RPBE on rescaled PBEsol geometries gives the Cu solute atom at the (111) surface of cubic Co [Fm-3m] (Cu_ad bound to the close-packed B-step with a triangular microfacet, one adatom per 7.3 Å step length, non-reconstructed (332) vicinal slab, 11.3 Å terraces) a magnetic moment on the Cu atom of 0.1 Bohr magnetons.